## cubic Hf3Zn3N in #227, Co incorporated on the Zn sublattice (12-fold site), 1 in every 12 substituted
OFR2 results
remark: doubtful: it includes the strain energy of another functional's geometry
substitutional energy: -0.1 eV

## Ru2Rh2Co3 in R3m, (11-20) surface, 6.5 Å film
vdW-DF2 results
electronic density of states near the Fermi level (within about 0.2 eV): 1.363 states/eV per atom
DOS spin polarization near EF: -21.17 %
largest atomic spin magnetic moment: 1.853 Bohr magnetons

## tetragonal TaCu2Al(110) slab in #99, 9.9 Å thick layer
r²SCAN results
electronic density of states near the Fermi level (within about 0.2 eV): 0.511 states/eV per atom

## Hg4Zn6SeSTe8 in Cm
GGA-PBEsol results
mixing energy relative to Hg2Zn3SeTe4 and Hg2Zn3STe4 in the R3m structure: -0.126 meV atom⁻¹

## LaPt2ZnSi in P4/nmm, neutral Pt-on-Si antisite, 30-atom cell
r²SCAN results
electronic density of states near the Fermi level (within about 0.4 eV): 0.578 states/eV per atom

## NbAu2Zn3 in P4/mmm, (101) surface, 11.1 Å film
HSE results
E_vac − EF: 4.6 eV

## hexagonal MgCuP(11-20) slab in #186, 3.9 Å thick layer
HSE12s results
E_vac − E_CBM: 3.6 eV

## cubic Ti3Ga(111) slab in #221, 13.7 Å thick layer
HSE results
calculated band gap: 0.0 eV